HSE06-D3(BJ)//r²SCAN+rVV10 with a CCSD(T) cluster correction predicts that the etch step (*Ge)2(*GeBr)GeBr + NH3(g) → (*Ge)2(*GeBr)Ge(NH2) + HBr(g) (NH3 replacing Br) on (100) germanium with a 2×1 dimer reconstruction and every dimer atom singly Br-terminated (1.28 nm² surface cell) (remark: not checked against measurements) has an adsorption energy before reaction (negative if bound) of -0.12 eV, a reaction energy (from the separated reactants to the separated products) of 0.78 eV, a reaction energy (from the separated reactants to the adsorbed products, before desorption) of 0.53 eV and a desorption energy of the gaseous product of 0.24 eV.

r²SCAN+rVV10 predicts that the reaction Si-N-H* + BCl3 → Si-N-BCl2* + HCl (next cycle's ligand exchange; following N-H* + SiCl4 → N-SiCl3* + HCl and then N-SiCl3* + NH3 → N-SiCl2(NH2)* + HCl and then N-SiCl2(NH2)* + NH3 → N-SiCl(NH2)2* + HCl and then N-SiCl(NH2)2* + NH3 → N-Si(NH2)3* + HCl; the grafted Si is bonded to one NH of the surface) on (0001)-oriented beta-Si3N4 with surface concentrations of 6.0 NH2/nm2 and 6.0 NH/nm2 (1.50 nm² supercell) (remark: not checked against measurements) has an adsorption energy before reaction (negative if bound) of -1.78 eV, a reaction energy (from the separated reactants to the separated products) of -0.62 eV, a reaction energy (from the separated reactants to the separated products, at the best site found) of -0.78 eV, a reaction energy (from the separated reactants to the adsorbed products, before desorption) of -0.91 eV and a desorption energy of the gaseous product of 0.29 eV.

r²SCAN+rVV10 predicts that the reaction PCl3(g) → PCl2* + Cl* (dissociative adsorption; PCl2 goes to the Si adatom and Cl to the Si rest atom) at an adatom and the nearest rest atom (bare Si and bare Si) on clean Si(111)-2×2 with adatoms (1.54 nm² cell) (remark: not checked against measurements) has an adsorption energy before reaction (negative if bound) of -0.56 eV and a reaction energy (from the separated reactants to the product) of -2.74 eV.

HSE06-D3(BJ)//r²SCAN+rVV10 gives the etch step (*O)2SiF2 + ClF3(g) → (*O)SiF3 + *OClF2 (ClF3 breaking the Si-O back bond; once the site has reacted with 1 HF) on amorphous SiO2 with 4.1 F per nm² (at the Si that starts bonded to F at 1.56, F at 1.57, O at 1.60 and O at 1.60 Å, whose 1.60 Å bond breaks, 1.45 nm² cell) (remark: not checked against measurements; one patch of a glass that a learned potential made; one site of one small amorphous model; the surface is metastable, as it has a lower form) an adsorption energy before reaction (negative if bound) of -0.27 eV, a reaction energy (from the separated reactants to the product) of -0.26 eV and a reaction energy (from the separated reactants to the product, at the best site found) of -0.86 eV.